{"formula": "gas-phase dissociative ionization e⁻ + Rh(acac)(C4H6) → Rh(acac)⁺ + 1,3-C4H6 + 2 e⁻", "case": "acac: acetylacetonato, ligand: butadiene", "xc": "r²SCAN-D4//ωB97X-D3(BJ)", "remark": "not checked against measurements", "thermochemical threshold Eth(0 K) [eV]": 10.11}
{"formula": "gas-phase dissociative ionization e⁻ + InH2Et → InH2⁺ + C2H5 + 2 e⁻", "xc": "CCSD(T)//ωB97X-D3(BJ)", "remark": "not checked against measurements", "thermochemical threshold Eth(0 K) [eV]": 9.21}